Within r2SCAN meta-GGA, beta-ThSi2 is found to have a density of 7.82 g cm⁻³, a formation energy with respect to competing phases of -28 meV per atom, an E_coh per atom of 5.71 eV atom⁻¹ and a DOS(E_F) of 0.43 per eV per atom. Measurements on it find a density of 7.828 g/cm³ (hexagonal, X-ray).
Within r2SCAN meta-GGA, orthorhombic SnIn3Cu2 (space group Fmm2) is found to have a density of 8.28 g cm⁻³, an E_coh per atom of 3.02 eV atom⁻¹ and a DOS(E_F) of 0.295 per eV per atom.
cubic Ta6O7 (space group Fm-3m) was studied in r2SCAN meta-GGA, where its density equals 12.78 g cm⁻³, its formation energy with respect to competing phases equals 118 meV per atom, its E_coh per atom equals 7.44 eV atom⁻¹ and its DOS(E_F) equals 0.02 per eV per atom.
Within r²SCAN+rVV10, tetragonal CoZnS2 (space group I-42d) is found to have a density of 4.21 g cm⁻³, a formation energy with respect to competing phases of 17 meV per atom and an E_coh per atom of 3.92 eV atom⁻¹.
tetragonal Bi5Pt4Mg3Lu3 (space group I-4m2) was studied in r2SCAN meta-GGA, where its density equals 10.83 g cm⁻³, its formation energy with respect to competing phases equals 50 meV per atom, its E_coh per atom equals 4.29 eV atom⁻¹ and its DOS(E_F) equals 0.122 per eV per atom.
Within r²SCAN+U, Ba2CuO3 (space group Cmcm) is found to have a density of 6.27 g cm⁻³ and a formation energy with respect to competing phases of 22 meV per atom.
Within r2SCAN meta-GGA, C1b NiMnSb is found to have a density of 7.65 g cm⁻³, a formation energy with respect to competing phases of -120 meV per atom, an E_coh per atom of 3.86 eV atom⁻¹ and a DOS(E_F) of 0.29 per eV per atom. Measurements on it find a density of 7530 kg/m³ (C1_b half-Heusler).
Within r2SCAN meta-GGA, orthorhombic GaZnGeN3 (space group C222) is found to have a density of 6.11 g cm⁻³, a formation energy with respect to competing phases of 30 meV per atom and an E_coh per atom of 4.17 eV atom⁻¹.
Within r2SCAN meta-GGA, tetragonal Al4GeAs2Se (space group P-42m) is found to have a density of 3.65 g cm⁻³ and an E_coh per atom of 3.84 eV atom⁻¹.
Within r2SCAN meta-GGA, monoclinic V13O16 (space group Cm) is found to have a density of 5.29 g cm⁻³ and an E_coh per atom of 6.05 eV atom⁻¹.
orthorhombic Bi3Na4 (space group Pmmm) was studied in vdW-DF3-opt2, where its density equals 6.06 g cm⁻³ and its DOS(E_F) equals 0.381 per eV per atom.
Within r2SCAN meta-GGA, cubic Ir6MnLi (space group Fm-3m) is found to have a density of 18.43 g cm⁻³, a formation energy with respect to competing phases of 117 meV per atom, an E_coh per atom of 6.05 eV atom⁻¹ and a DOS(E_F) of 0.95 per eV per atom.
rhombohedral MoSiN4 (space group R3m) was studied in r2SCAN meta-GGA, where its density equals 5.81 g cm⁻³, its formation energy with respect to competing phases equals 331 meV per atom and its E_coh per atom equals 5.32 eV atom⁻¹.
monoclinic CoLiSiO4 (space group C2) was studied in r²SCAN+U, where its density equals 3.14 g cm⁻³ and its formation energy with respect to competing phases equals 127 meV per atom.
Within r2SCAN meta-GGA, tetragonal Ga2CdSiP4 (space group P-42m) is found to have a density of 4.03 g cm⁻³, a formation energy with respect to competing phases of 72 meV per atom and an E_coh per atom of 3.46 eV atom⁻¹.
Within r²SCAN+U, orthorhombic Ni7O8 (space group Cmmm) is found to have a density of 6.28 g cm⁻³.
Within r2SCAN meta-GGA, cubic Al12Be12Li5 (space group I-43m) is found to have a density of 2.13 g cm⁻³, a formation energy with respect to competing phases of 116 meV per atom, an E_coh per atom of 3.28 eV atom⁻¹ and a DOS(E_F) of 0.15 per eV per atom.
monoclinic SnCdCs2Se4 (space group C2/c) was studied in r²SCAN+rVV10, where its density equals 4.77 g cm⁻³, its formation energy with respect to competing phases equals -14 meV per atom and its E_coh per atom equals 3.17 eV atom⁻¹.
orthorhombic CoZn7Te8 (space group Pmm2) was studied in r²SCAN+rVV10, where its density equals 5.73 g cm⁻³, its formation energy with respect to competing phases equals 26 meV per atom and its E_coh per atom equals 2.76 eV atom⁻¹.
Within r²SCAN+rVV10, hexagonal InHgAc (space group P63mc) is found to have a density of 10.13 g cm⁻³, a formation energy with respect to competing phases of -39 meV per atom, an E_coh per atom of 3.06 eV atom⁻¹ and a DOS(E_F) of 0.11 per eV per atom.
rhombohedral CuGdO2 (space group R-3m) was studied in r²SCAN+U, where its density equals 6.54 g cm⁻³ and its formation energy with respect to competing phases equals 19 meV per atom.
Within r²SCAN+rVV10, tetragonal In2AgAsTe2 (space group I-4m2) is found to have a density of 5.85 g cm⁻³, a formation energy with respect to competing phases of 12 meV per atom and an E_coh per atom of 3.08 eV atom⁻¹.
Within r²SCAN+rVV10, (SF3)(BF4) (space group R3m) is found to have a density of 2.32 g cm⁻³, a formation energy with respect to competing phases of 15 meV per atom and an E_coh per atom of 4.07 eV atom⁻¹.
tetragonal BeCl2 (space group P42/nmc) was studied in r²SCAN+rVV10, where its density equals 2.29 g cm⁻³, its formation energy with respect to competing phases equals 27 meV per atom and its E_coh per atom equals 3.85 eV atom⁻¹. Experiment gives BeCl2 (phase not stated) a cohesive energy of 1058.1 kJ/mol (298 K, standard enthalpy of atomisation). Experiment gives BeCl2 (α' (metastable, orthorhombic body-centred, SiS2 type), Ibam) a density of 1.899 g/cm³.